## Cs3ReO4 (space group Imm2)
hybrid DFT (HSE06) results
computed energy separation between the highest filled and lowest empty states: 2.982 eV

## silver thioarsenate (space group I-42m), (100) face, 5.6 Å film
hybrid DFT (HSE06) results
electron affinity: 3.8 eV

## CdI2-type nickel dioxide, Cu atom occupying a Ni lattice site, 1 in 9
LAK results
net magnetic moment of the simulation cell (spin only): 1 Bohr magnetons
max. atomic spin moment ms: 0.552 Bohr magnetons

## In2GaBP4 (space group Pm), Ge atom occupying a P lattice site (site 4 of 4), 1 in 16
AM05 results
computed widest DOS gap near the Fermi level EF: 0.404 eV
computed energy separation between the highest filled and lowest empty states: 0.000 eV

## Ti3WSi8 (space group C222), In substituting for Si (next to 9 Si, 4 Ti and 1 W), 1 in 16
DFT (r2SCAN) results
electronic density of states near the Fermi level (within about 0.4 eV): 0.310 states/eV per atom

## BaGa2Ge2 (space group Cmcm), (110) face, 12.2 Å film
optB88-vdW results
remark: doubtful: it includes the strain energy of another functional's geometry
E_surf: 0.8 J/m^2

## LiIO3 (space group P63), (10-10) surface, 4.7 Å film
HSE06@PBE results
valence band maximum below the vacuum level: 7.4 eV

## Y2Mo2Ge2C (space group C2/m), (100) face, 9.2 Å film
hybrid DFT (HSE06) results
remark: doubtful: it includes the strain energy of another functional's geometry
E_surf: 2.4 J/m^2

## Ag4Al5 (space group I4/mmm)
DFT (PBEsol) results
electronic density of states near the Fermi level (within about 0.2 eV): 0.352 states/eV per atom

## Ba2Mg2SiGe (space group Pmc21)
DFT (r2SCAN) results
bulk modulus B0: 34 GPa

## hexagonal perovskite rubidium cobalt trichloride
MACE-MPA-0 (machine-learned potential) results
atomic volume: 26 A^3/atom

## BaSr2Au6, (10-10)-cut slab, about 7 Å thick ({11-20} on the underlying hexagonal axes), with Cu for the outermost Au
hybrid DFT (HSE06) results
computed VBM–CBM gap: 0.0 eV

## MgLaPd4In2 (space group R-3m), Cd atom occupying a Mg lattice site, 1 in 4
DFT (r2SCAN) results
unit cell dimension a: 4.556 angstrom
unit-cell edge length c: 26.23 angstrom
average of the 8 shortest interatomic distances from the doping site: 2.783 angstrom
volumetric strain based on volume per atom: 0.478 %

## AlBAs2 (space group R3m), (11-20) face, 9.2 Å film
HISS results
electron affinity: 4.3 eV

## HfPt3S8 (space group C2/m)
HSE06+D3 results
computed VBM–CBM gap: 1.7 eV

## Ge6STe5 (space group P1), As atom occupying a Te lattice site (site 4 of 5), 1 in 10
DFT (PBEsol) results
substitution energy E_sub: 0.5 eV

## Rb2ScInCl6 (space group R-3), neutral H interstitial, 30-atom cell
DFT (PBEsol) results
remark: doubtful: the result may have an error that comes from the set-up or the analysis
max. atomic spin moment ms: 0.174 Bohr magnetons

## In2NP (space group Pmm2), neutral In interstitial, 24-atom cell, from the pure elements
r2SCAN+D4 results
remark: doubtful: it includes the strain energy of another functional's geometry
defect formation energy: 3.5 eV

## Li2MnF5 (space group C2/c), neutral vacant Li site, 32-atom cell
DFT (r2SCAN) results
computed widest DOS gap near the Fermi level EF: 1.097 eV
computed energy separation between the highest filled and lowest empty states: 1.097 eV

## BaY2NiO5 (space group Immm), (100) face, 5.6 Å film
DFT (r2SCAN) results
remark: not the ground state; doubtful: two programs disagree under PBEsol
max. atomic spin moment ms: 1.635 Bohr magnetons

## HfSn3S4Se4 (space group Cm)
HSEsol+SOC results
computed VBM–CBM gap: 1.0 eV

## zinc-blende beryllia, (110) face, 8.1 Å film
HISS results
computed minimum direct band gap: 8.214 eV
expt.: bulk BeO (P63mc): band gap 10.6 eV

## MnBi2GeS6 (space group R3), Cd atom occupying a Bi lattice site (site 1 of 2), 1 in 6
BEEF-vdW results
remark: not the ground state; doubtful: it includes the strain energy of another functional's geometry
substitution energy E_sub: 0.5 eV

## WC-type HfS (space group P-6m2)
DFT (r2SCAN) results
computed VBM–CBM gap: 0.0 eV